According to HISS, interstitial H near the interface of amorphous HfO2 on amorphous InGa3Zn2O8 (1.2 Å into the amorphous InGa3Zn2O8 from interface 2, bonded to 1 O at charge +1, bonded to 2 Zn at charge -1, Fermi level at the VBM of amorphous InGa3Zn2O8, against H2 molecules) (remark: one site in one model; not converged with the cell's size; not checked against measurements) has a formation energy of the -1 charge state of 4.03 eV.
At the r²SCAN level, H_i near the m-HfO2(001)/a-SiO2 interface (5.6 Å into the monoclinic HfO2 from interface 2, bonded to 1 O at charge +1, bonded to 3 Hf at charge -1, Fermi level at the VBM of monoclinic HfO2, against H2 molecules) (remark: one site in one model; the H stays a proton, with its electrons on the stack's own atoms; not checked against measurements) shows a formation energy of the 0 charge state of 2.63 eV.
At the optB88-vdW//rev-vdW-DF2 level, CCHCHCC adsorbed on the Ru(10-15) surface (remark: the same calculation in rev-vdW-DF2 missed its lab check) shows a formation energy w.r.t. CH4(g) + H2(g) of 4.43 eV.
According to DD-PBE0, self-trapped holes (a peroxide at charge +2) in amorphous In-Zn oxide (In:Zn = 1:3) (on atoms within a few Å of an O site at the top of the valence band, originally bonded to Zn at 1.96 Å, Zn at 2.03 Å, In at 2.17 Å, In at 2.18 Å, Fermi level at the conduction band minimum, against the perfect film) (remark: a learned potential made the glass; not checked against measurements, and a related check on crystals missed; one site in one model) has an energy required to form the defect in charge state +2 of 3.13 eV.
According to HISS, near-interfacial nitrogen vacancy in the Si3N4/Si(111) system (3.6 Å into a-Si3N4 from interface 2, 3 Si neighbors (EF = E_VBM of Si, μ set by N2 molecules)) (remark: one site in one model; includes a wider rearrangement of the stack; its rebonding leaves an atom further out short of a bond; not converged with the cell's size; not checked against measurements) has a formation energy of the +1 charge state of 1.36 eV.
According to RPBE//rev-vdW-DF2, PO adspecies on the Al termination of Al3Ta(110) (remark: the same calculation in rev-vdW-DF2 missed its lab check) has a formation energy taking H2O(g), PH3(g) and H2(g) as reference states of -0.39 eV.
At the RPBE//rev-vdW-DF2 level, Co/Si-terminated CoSi(100) with adsorbed Co(CO)(NO) (remark: the same calculation in rev-vdW-DF2 missed its lab check) shows a formation energy relative to Co(s), CH4(g), H2O(g), NH3(g) and H2(g) of 3.50 eV.
At the RPBE//rev-vdW-DF2 level, Al(C2H5)3I adsorbed on Al-terminated Al3Ti(110) (remark: the same calculation in rev-vdW-DF2 missed its lab check) shows a formation energy relative to Al(s), CH4(g), HI(g) and H2(g) of 3.87 eV.
At the rev-vdW-DF2 level, CH3CH2CH2CH adsorbed on Si-terminated tetragonal WSi2(112) (remark: this method missed its lab check) shows a formation energy w.r.t. CH4(g) + H2(g) of 2.24 eV.
According to r²SCAN, an isolated Cu adatom on an (311)-oriented fcc Cu surface (in a larger supercell of 165 lattice sites, no surface reconstruction) (remark: not checked against measurements) has a formation energy relative to the bulk of 0.23 eV.
According to HSE06, two H at a single O vacancy site in amorphous In Ga Zn oxide with In, Ga and Zn in the atomic ratio 10:1:1 (mean across sites, EF at CBM, reservoirs ½O2 and ½H2) (remark: a learned potential made the glass; not checked against measurements) has an energy required to form the defect in charge state +2 of 1.65 eV and an energy required to form the defect in charge state 0 of 3.74 eV.
According to RPBE//rev-vdW-DF2, Ta(NH2)Cl4 adsorbed on N-terminated ε-TaN(10-11) (remark: the same calculation in rev-vdW-DF2 missed its lab check; a bond is so stretched that an adsorbate may be little more than its pieces; some starts fell apart, so it may be short-lived) has a formation energy relative to Ta(s), HCl(g), NH3(g) and H2(g) of -5.90 eV.
According to optB88-vdW//rev-vdW-DF2, CH2C adsorbed on the Rh(211) surface (remark: the same calculation in rev-vdW-DF2 missed its lab check) has a formation energy w.r.t. CH4(g) + H2(g) of 1.54 eV.
According to rev-vdW-DF2, Al/Ir-terminated IrAl(110) with adsorbed Ir(CH2CHCH2)(CH2CHCH) (remark: this method missed its lab check) has a formation energy, ΔE_form, using solid Ir, CH4 gas and H2 gas as references of 4.98 eV.
At the HSE06 (relaxed in HSE06) level, substitutional F at the O site in low-density amorphous InGaZnO4 (ρ = 5.53 g/cm³) (site bonds in the undoped host: Ga–O 1.86 Å, Zn–O 1.96 Å, In–O 2.11 Å, EF = E_VBM + Eg, atomic references ½F2 and ½O2) (remark: a learned potential made the glass; not checked against measurements; one site in one model; includes a lasting rearrangement of the glass) shows an energy required to form the defect in charge state -1 of -0.33 eV.
At the r²SCAN level, an H2O impurity (one molecule, intact or as two OH) in amorphous 1:3:6 In-Ga-Zn oxide (at a site beside a void where it rests at charge 0 as two hydroxyls, with O bonded to Ga at 1.94 Å, Zn at 1.97 Å, Zn at 2.25 Å, and O bonded to Zn at 1.95 Å, Zn at 1.97 Å, Fermi level at the conduction band minimum, against water vapour) (remark: a learned potential made the glass; not checked against measurements, and a related check on crystals missed; without dispersion; one site in one model) shows an energy required to form the defect in charge state 0 of -0.94 eV.
At the rev-vdW-DF2 level, CHCHC adsorbed on the Ir(211) surface (remark: this method missed its lab check) shows a formation energy w.r.t. CH4(g) + H2(g) of 2.10 eV.
At the HSE06 level, an O vacancy near the interface of amorphous Al2O3 on amorphous InGa3Zn2O8 (1.9 Å into the amorphous Al2O3 from interface 2, at a site bonded to 2 Al, Fermi level at the VBM of amorphous InGa3Zn2O8, against O2 molecules) (remark: one site in one model; not converged with the cell's size; not checked against measurements) shows a formation energy of the 0 charge state of 5.66 eV.
According to optB88-vdW//rev-vdW-DF2, Al(C2H5) adsorbed on Al/Sc-terminated Al3Sc(111) precovered with 13.8 Al per nm² (1.16 nm² cell) (remark: the same calculation in rev-vdW-DF2 missed its lab check on clean surfaces) has a formation energy, ΔE_form, using solid Al, CH4 gas and H2 gas as references of 0.89 eV and an E_ads − E_ads(clean surface), positive if weaker of 0.23 eV.
According to r2SCAN+rVV10//rev-vdW-DF2, Ti(HI)N adsorbed on N/Ti-terminated TiN(100) (remark: the same calculation in rev-vdW-DF2 missed its lab check) has a formation energy relative to Ti(s), HI(g), NH3(g) and H2(g) of 0.22 eV.
According to r2SCAN+rVV10//rev-vdW-DF2, atomic Pt on Si-terminated PtSi(011) (axes b < a < c) (remark: the same calculation in rev-vdW-DF2 missed its lab check) has a formation energy against Pt(s) of 0.51 eV.
At the HSE06 level, interstitial H near the interface of Al2O3 on 4H-SiC(0001) (2.5 Å into the 4H-SiC from interface 1, the Si face, (0001), of 4H-SiC against Al2O3, bonded to 1 C + 1 Si at charge +1, bonded to 3 Si at charge -1, Fermi level at the VBM of 4H-SiC, against H2 molecules) (remark: one site in one model; its depth differs with its charge; not checked against measurements) shows a formation energy of the +1 charge state of 0.22 eV.
According to HISS, an interstitial O2 molecule in amorphous Ga-Zn oxide (Ga:Zn = 5:1) (at a site beside a void where it rests at charge 0 as a triplet O2 molecule, with O bonded to no metal, and O bonded to no metal, Fermi level at the conduction band minimum, against O2 gas) (remark: a learned potential made the glass; not checked against measurements, and a related check on crystals missed; without dispersion; one site in one model) has an energy required to form the defect in charge state 0 of 0.96 eV, an energy required to form the defect in charge state -1 of -0.49 eV and an energy required to form the defect in charge state -2 of -1.45 eV.
At the r²SCAN level, missing O atom near the interface of amorphous HfO2 with amorphous In3GaZn2O8 (distance to interface 2 = 5.5 Å, in a-In3GaZn2O8, neighbors 1 × Ga, 1 × In, 1 × Zn, EF − E_VBM(a-In3GaZn2O8) = 0, μ from the O2 molecule) (remark: one site in one model; a nearby site is lower; a lower state of another sort isn't counted; not converged with the cell's size; a lower structure may be missing; not checked against measurements) shows a formation energy of the +2 charge state of 0.33 eV.